First-principles data

Zr2Si2TeS in P4mm / r2SCAN+rVV10 / mass density 5.63 g/cc / formation energy ΔE$_{cp}$ relative to the most competing phases 34 meV per atom / cohesive energy (E$_{coh}$) 5.65 eV atom⁻¹ / total density of states (TDOS) at E$_F$ 0.11 per eV per atom
MgInIO6 in P42nm / r2SCAN+rVV10 / mass density 5.80 g/cc / formation energy ΔE$_{cp}$ relative to the most competing phases -53 meV per atom / cohesive energy (E$_{coh}$) 4.01 eV atom⁻¹
CaYS$_2$ in P4/nmm, tetragonal / r²SCAN / mass density 3.66 g/cc / formation energy ΔE$_{cp}$ relative to the most competing phases 7 meV per atom / cohesive energy (E$_{coh}$) 5.39 eV atom⁻¹ / total density of states (TDOS) at E$_F$ 0.22 per eV per atom
ramsdellite-type TiO$_2$ / r²SCAN / mass density 3.90 g/cc / formation energy ΔE$_{cp}$ relative to the most competing phases 57 meV per atom / cohesive energy (E$_{coh}$) 6.72 eV atom⁻¹ [expt.: density = 3.87 g/cm³ (TiO2-R (ramsdellite)); TiO2 (phase not stated): cohesive energy = 6.62 eV per atom]
CaLa$_2$PtGe$_2$ in Pnma, orthorhombic / r²SCAN / mass density 6.93 g/cc / formation energy ΔE$_{cp}$ relative to the most competing phases 49 meV per atom / cohesive energy (E$_{coh}$) 4.89 eV atom⁻¹ / total density of states (TDOS) at E$_F$ 0.09 per eV per atom
TbScAl$_4$ in R$\bar{3}$m, rhombohedral / r²SCAN / mass density 4.52 g/cc / formation energy ΔE$_{cp}$ relative to the most competing phases 7 meV per atom / total density of states (TDOS) at E$_F$ 0.61 per eV per atom
Cu$_3$PS$_4$ in P$\bar{4}$3m, cubic / r2SCAN+rVV10 / mass density 4.28 g/cc / formation energy ΔE$_{cp}$ relative to the most competing phases 40 meV per atom / cohesive energy (E$_{coh}$) 3.87 eV atom⁻¹
TaGeSb in P4/nmm / r²SCAN / mass density 10.90 g/cc / formation energy ΔE$_{cp}$ relative to the most competing phases 16 meV per atom / cohesive energy (E$_{coh}$) 5.00 eV atom⁻¹ / total density of states (TDOS) at E$_F$ 0.29 per eV per atom
Ti$_4$Cd$_5$N$_3$ in R$\bar{3}$m, rhombohedral / r²SCAN / mass density 7.50 g/cc / formation energy ΔE$_{cp}$ relative to the most competing phases 19 meV per atom / cohesive energy (E$_{coh}$) 4.22 eV atom⁻¹ / total density of states (TDOS) at E$_F$ 0.40 per eV per atom
Hf$_2$NbN$_3$ in P6$_3$/mmc, hexagonal / r²SCAN / mass density 12.07 g/cc / cohesive energy (E$_{coh}$) 7.23 eV atom⁻¹ / total density of states (TDOS) at E$_F$ 0.219 per eV per atom
GdY$_2$Hg$_3$ in P4/mmm, tetragonal / r²SCAN / mass density 10.12 g/cc / formation energy ΔE$_{cp}$ relative to the most competing phases 3 meV per atom / cohesive energy (E$_{coh}$) 2.85 eV atom⁻¹ / total density of states (TDOS) at E$_F$ 0.86 per eV per atom
La$_2$ScRh$_3$ in Immm, orthorhombic / r²SCAN / mass density 8.17 g/cc / formation energy ΔE$_{cp}$ relative to the most competing phases 124 meV per atom / cohesive energy (E$_{coh}$) 5.48 eV atom⁻¹ / total density of states (TDOS) at E$_F$ 0.50 per eV per atom
Ca$_2$Pd$_2$Cd in P4/mbm, tetragonal, NM calculation / r2SCAN+rVV10 / mass density 6.10 g/cc / cohesive energy (E$_{coh}$) 3.54 eV atom⁻¹ / total density of states (TDOS) at E$_F$ 0.398 per eV per atom
BaAuSb in P6$_3$/mmc, hexagonal / r2SCAN+rVV10 / mass density 8.23 g/cc / formation energy ΔE$_{cp}$ relative to the most competing phases -127 meV per atom / cohesive energy (E$_{coh}$) 4.01 eV atom⁻¹ / total density of states (TDOS) at E$_F$ 0.03 per eV per atom
trigonal Cs$_3$Bi$_2$Br$_9$ / r2SCAN+rVV10 / mass density 4.82 g/cc / formation energy ΔE$_{cp}$ relative to the most competing phases -19 meV per atom / cohesive energy (E$_{coh}$) 2.91 eV atom⁻¹ [expt.: density = 4.65 g/cm³]
PbInF$_7$ in P2$_1$, monoclinic / r2SCAN+rVV10 / mass density 6.15 g/cc / formation energy ΔE$_{cp}$ relative to the most competing phases 25 meV per atom / cohesive energy (E$_{coh}$) 3.74 eV atom⁻¹
FeAsO4 in P-1 / r2SCAN+U / mass density 4.01 g/cc [expt.: FeAsO4 (monoclinic, P21/c): density = 4.32 g/cm³ (single crystal, specific gravity)]
Th$_3$GeO$_8$ in I$\bar{4}$2m, tetragonal / r²SCAN / mass density 8.75 g/cc / formation energy ΔE$_{cp}$ relative to the most competing phases 74 meV per atom / cohesive energy (E$_{coh}$) 7.23 eV atom⁻¹
NbIO$_6$ in R$\bar{3}$, rhombohedral / r2SCAN+D4 / mass density 5.36 g/cc / formation energy ΔE$_{cp}$ relative to the most competing phases 32 meV per atom
Bi$_4$Si$_3$O$_{12}$ in I$\bar{4}$3d, cubic / r²SCAN / mass density 6.74 g/cc / formation energy ΔE$_{cp}$ relative to the most competing phases -24 meV per atom / cohesive energy (E$_{coh}$) 5.19 eV atom⁻¹ [expt.: density = 6.6 g/cm³ (eulytite, 298 K, specific gravity)]
Ta2Pd in P4/nmm / r²SCAN / mass density 15.33 g/cc / formation energy ΔE$_{cp}$ relative to the most competing phases -18 meV per atom / cohesive energy (E$_{coh}$) 6.94 eV atom⁻¹ / total density of states (TDOS) at E$_F$ 0.80 per eV per atom
LiW$_2$P$_3$ in P6$_3$/mmc, hexagonal, NM calculation / PBE / mass density 8.35 g/cc / cohesive energy (E$_{coh}$) 5.28 eV atom⁻¹ / total density of states (TDOS) at E$_F$ 0.35 per eV per atom
Pt$_3$Zn in P2/m, monoclinic / PBEsol / mass density 18.55 g/cc / total density of states (TDOS) at E$_F$ 0.82 per eV per atom
Hf$_4$CS in P6$_3$/mmc, hexagonal / r²SCAN / mass density 11.84 g/cc / cohesive energy (E$_{coh}$) 6.92 eV atom⁻¹ / total density of states (TDOS) at E$_F$ 0.55 per eV per atom
Li2MgCl4 in Cmmm / r²SCAN / mass density 2.18 g/cc / formation energy ΔE$_{cp}$ relative to the most competing phases -3 meV per atom
YBS$_3$ in Pna2$_1$, orthorhombic / r2SCAN+rVV10 / mass density 3.43 g/cc / formation energy ΔE$_{cp}$ relative to the most competing phases 4 meV per atom / cohesive energy (E$_{coh}$) 5.42 eV atom⁻¹
Cd$_2$ZnTeO$_6$ in P2$_1$/c, monoclinic / r²SCAN / mass density 7.37 g/cc / formation energy ΔE$_{cp}$ relative to the most competing phases 26 meV per atom / cohesive energy (E$_{coh}$) 3.64 eV atom⁻¹
NbGaB in Cmcm / r²SCAN / mass density 7.57 g/cc / cohesive energy (E$_{coh}$) 5.63 eV atom⁻¹ / total density of states (TDOS) at E$_F$ 0.366 per eV per atom
ZnNH in P2$_1$3, cubic / r²SCAN / mass density 3.83 g/cc / cohesive energy (E$_{coh}$) 3.09 eV atom⁻¹
HgAl$_8$As$_9$ in I$\bar{4}$m2, tetragonal / r²SCAN / mass density 4.30 g/cc / cohesive energy (E$_{coh}$) 3.55 eV atom⁻¹ / total density of states (TDOS) at E$_F$ 0.416 per eV per atom
CrVSe$_2$Cl$_2$ in Pmm2, orthorhombic / r2SCAN+rVV10 / mass density 4.26 g/cc / formation energy ΔE$_{cp}$ relative to the most competing phases 53 meV per atom / cohesive energy (E$_{coh}$) 3.99 eV atom⁻¹ / total density of states (TDOS) at E$_F$ 0.23 per eV per atom
UWO$_6$ in Amm2, orthorhombic / r2SCAN+D4 / mass density 6.66 g/cc / formation energy ΔE$_{cp}$ relative to the most competing phases 43 meV per atom